Computed values

[r2SCAN+rVV10] bare amorphous InGaZnO4, surface Ga atom (bonded to 3 O, and to Cl of the adsorbate; 1.9 Å below the adsorbate-free surface's top heavy atom) beside reacted SiH2Cl2 (split into ClH2Si (on O and Zn) and Cl (on Ga)), coverage 0.86 per nm² (remark: one small patch, and a learned potential made the glass; other products may be lower): d_min(Ga–O) = 1.81 Å, d_max(Ga–O) = 1.88 Å, r(Ga_surf–Cl_ads) = 2.14 Å
[r2SCAN+rVV10] OH-terminated β-Ga2O3(010) with 5.8 terminal and 5.8 bridging hydroxyls per nm², surface Ga atom (bonded to 5 O, and to N of the adsorbate; 1.7 Å below the adsorbate-free surface's top heavy atom) beside the adsorbed product of the step O-H* + Hf(NMe2)4 → O-Hf(NMe2)3* + HNMe2, θ = 0.73 nm⁻² (remark: the product may have lower forms): d_min(Ga–O) = 1.92 Å, d_max(Ga–O) = 2.13 Å, r(Ga_surf–N_ads) = 2.04 Å